First-principles data

formula	space group	method	mean atomic volume [A^3/atom]
Li2CuZrO4	Cccm	r2SCAN	10
Zr2ZnB2	P-6m2	PBE	14